| Compound | Space group | System | Method | Remark | Result |
|---|---|---|---|---|---|
| Bi$_{2}$O$_{2}$Te | I4/mmm | +1.6% biaxial strain in (001), no Poisson relaxation | DFT-PBEsol | - | density of states N(E) averaged over approximately E$_{F}$ ± 0.2 eV 0.062 states/eV per atom; E$_{strain}$ 6.701 meV atom⁻¹; mean in-plane stress σ$_{∥}$ (positive = tensile) 3.252 GPa |
| HfZrS3Te | P3m1 | - | vdW-DF2 | - | density of states N(E) averaged over approximately E$_{F}$ ± 0.2 eV 0.277 states/eV per atom |
| Ni$_{5}$Ti | Cmmm | - | HISS | - | density of states N(E) averaged over approximately E$_{F}$ ± 0.2 eV 0.380 states/eV per atom |
| CuBa$_{2}$O$_{3}$ | Immm | +0.5% axial strain in the [001] direction | DFT-PBEsol | - | density of states N(E) averaged over approximately E$_{F}$ ± 0.2 eV 0.116 states/eV per atom; E$_{strain}$ 0.167 meV atom⁻¹; uniaxial stress (+ tensile, − compressive) 0.640 GPa |
| Mo$_{3}$Ti$_{3}$Si$_{4}$ | Amm2 | - | DFT-r2SCAN | - | density of states N(E) averaged over approximately E$_{F}$ ± 0.2 eV 0.672 states/eV per atom |
| BaMg2CdGa | I4mm | - | OFR2 | - | density of states N(E) averaged over approximately E$_{F}$ ± 0.2 eV 0.616 states/eV per atom |
| Rh$_{2}$BaAs | R$\bar{3}$m | in the unit cell of BaRh$_{2}$Sb | optB88-vdW | - | density of states N(E) averaged over approximately E$_{F}$ ± 0.2 eV 0.436 states/eV per atom; average electron speed at the Fermi level 3.835 10⁵ m/s |
| RuCoNbSi$_{2}$ | I$\bar{4}$m2 | - | WC | - | density of states N(E) averaged over approximately E$_{F}$ ± 0.2 eV 0.612 states/eV per atom |
| Zr$_{2}$YN$_{3}$ | I4/mmm | - | rev-vdW-DF2 | - | density of states N(E) averaged over approximately E$_{F}$ ± 0.2 eV 0.272 states/eV per atom |
| Nb2Ta | C2/m | +0.5% uniaxial strain along [100] | rev-vdW-DF2 | - | density of states N(E) averaged over approximately E$_{F}$ ± 0.2 eV 1.446 states/eV per atom; average electron speed at the Fermi level 4.630 10⁵ m/s; E$_{strain}$ 0.215 meV atom⁻¹; uniaxial stress (+ tensile, − compressive) 0.592 GPa |
| Tl$_{2}$Os | I4/mmm | - | DFT-r2SCAN | - | density of states N(E) averaged over approximately E$_{F}$ ± 0.2 eV 0.939 states/eV per atom; average electron speed at the Fermi level 3.056 10⁵ m/s |
| TaW$_{3}$ | P4/mmm | in the unit cell of W$_{3}$Mo | DFT-r2SCAN | - | density of states N(E) averaged over approximately E$_{F}$ ± 0.2 eV 0.332 states/eV per atom; average electron speed at the Fermi level 8.155 10⁵ m/s |
| CuPdBa$_{2}$ | R3m | - | HISS | - | density of states N(E) averaged over approximately E$_{F}$ ± 0.2 eV 0.701 states/eV per atom |
| WZrS$_{4}$ | P$\bar{6}$m2 | - | r2SCAN+D3(BJ) | - | density of states N(E) averaged over approximately E$_{F}$ ± 0.2 eV 0.310 states/eV per atom |
| AuLaSi | Pmmm | - | OFR2 | - | density of states N(E) averaged over approximately E$_{F}$ ± 0.2 eV 0.467 states/eV per atom |
| Y2Hf2GeSi | P4mm | on the lattice of Y2Ti2GeSi | SCAN | - | density of states N(E) averaged over approximately E$_{F}$ ± 0.2 eV 0.758 states/eV per atom |
| WTaSe$_{3}$Te | P3m1 | - | PBEsol+SOC | - | density of states N(E) averaged over approximately E$_{F}$ ± 0.2 eV 0.494 states/eV per atom |
| ZnCu$_{3}$Ag$_{2}$ | P4/mmm | - | DFT-PBEsol | - | density of states N(E) averaged over approximately E$_{F}$ ± 0.2 eV 0.293 states/eV per atom; G$_{VRH}$ 35.25 GPa; VRH Young's modulus 97.46 GPa; second-order elastic constant C$_{11}$ 198.2 GPa; second-order elastic constant C$_{12}$ 89.83 GPa; second-order elastic constant C$_{13}$ 132.1 GPa |
| Al$_{2}$GaNiRh$_{2}$Ti$_{3}$ | Amm2 | - | DFT-PBEsol | - | density of states N(E) averaged over approximately E$_{F}$ ± 0.2 eV 0.490 states/eV per atom; G$_{VRH}$ 77.53 GPa; VRH Young's modulus 201.9 GPa; isotropic Poisson ratio (VRH) 0.302; longitudinal sound speed in the polycrystalline material 6.325 km s⁻¹; polycrystalline shear wave velocity 3.366 km s⁻¹ |
| AgOsO$_{4}$ | I$\bar{4}$ | - | DFT-r2SCAN | doubtful: it relaxed to a cell whose proportions differ from the given one's by over 8% | density of states N(E) averaged over approximately E$_{F}$ ± 0.2 eV 0.459 states/eV per atom; spin polarisation of the electronic states near the Fermi level 89.04 %; second-order elastic constant C$_{11}$ 21.90 GPa; second-order elastic constant C$_{12}$ 8.12 GPa; second-order elastic constant C$_{13}$ 7.70 GPa; second-order elastic constant C$_{33}$ 12.97 GPa |
| ZnAu$_{3}$ | I4/mmm | - | LDA (VWN) | - | density of states N(E) averaged over approximately E$_{F}$ ± 0.2 eV 0.314 states/eV per atom; average electron speed at the Fermi level 11.14 10⁵ m/s |
| Cd$_{4}$ScZr$_{3}$ | I4mm | - | DFT-HSE06 | - | density of states N(E) averaged over approximately E$_{F}$ ± 0.2 eV 0.401 states/eV per atom; G$_{VRH}$ 43.07 GPa; VRH Young's modulus 109.4 GPa; second-order elastic constant C$_{11}$ 114.5 GPa; second-order elastic constant C$_{12}$ 52.28 GPa; second-order elastic constant C$_{13}$ 68.55 GPa |
| HfZrRh6 | P4/mmm | - | HISS+SOC | - | density of states N(E) averaged over approximately E$_{F}$ ± 0.2 eV 0.501 states/eV per atom |
| Al$_{2}$CuNi | Fm$\bar{3}$m | - | HSE12s | - | density of states N(E) averaged over approximately E$_{F}$ ± 0.2 eV 0.173 states/eV per atom; average electron speed at the Fermi level 13.63 10⁵ m/s; G$_{VRH}$ 69.79 GPa; VRH Young's modulus 180.7 GPa; second-order elastic constant C$_{11}$ 190.8 GPa; second-order elastic constant C$_{12}$ 124.7 GPa |
| Ag$_{2}$La | I4/mmm | - | DFT-r2SCAN | - | density of states N(E) averaged over approximately E$_{F}$ ± 0.2 eV 0.561 states/eV per atom; average electron speed at the Fermi level 5.452 10⁵ m/s; intraband plasma frequency ω$_{p}$ (isotropic average) 4.651 eV; unscreened plasma energy in the basal plane 4.879 eV; free-carrier plasma energy in the c direction 4.158 eV; direction-averaged ρλ 14.15 10⁻¹⁶ Ω m² |
| Ag$_{2}$MgBaSi | I$\bar{4}$m2 | - | DFT-HSE06 | - | density of states N(E) averaged over approximately E$_{F}$ ± 0.2 eV 0.301 states/eV per atom; G$_{VRH}$ 16.36 GPa; VRH Young's modulus 44.08 GPa; second-order elastic constant C$_{11}$ 93.31 GPa; second-order elastic constant C$_{12}$ 16.24 GPa; second-order elastic constant C$_{13}$ 37.62 GPa |
| Nb$_{3}$ZrC$_{4}$ | Cmmm | - | DFT-PBEsol | - | density of states N(E) averaged over approximately E$_{F}$ ± 0.2 eV 0.351 states/eV per atom |
| Mo$_{5}$Ta$_{3}$ | P4mm | - | DFT-HSE06 | - | density of states N(E) averaged over approximately E$_{F}$ ± 0.2 eV 0.421 states/eV per atom |
| PtRhY | Imma | in the unit cell of LaRhPt | HSE12s | - | density of states N(E) averaged over approximately E$_{F}$ ± 0.2 eV 0.770 states/eV per atom |
| In4PBiSb2 | R3m | - | DFT-HSE06 | - | density of states N(E) averaged over approximately E$_{F}$ ± 0.2 eV 0.041 states/eV per atom |
| Pt3Rh | P-6m2 | - | DFT (LDA) | - | density of states N(E) averaged over approximately E$_{F}$ ± 0.2 eV 1.798 states/eV per atom; average electron speed at the Fermi level 3.048 10⁵ m/s |
| PdTa$_{2}$ | I4/mmm | - | DFT-r2SCAN | - | density of states N(E) averaged over approximately E$_{F}$ ± 0.2 eV 0.878 states/eV per atom; average electron speed at the Fermi level 4.103 10⁵ m/s; intraband plasma frequency ω$_{p}$ (isotropic average) 5.828 eV; unscreened plasma energy in the basal plane 5.970 eV; free-carrier plasma energy in the c direction 5.531 eV; direction-averaged ρλ 7.472 10⁻¹⁶ Ω m² |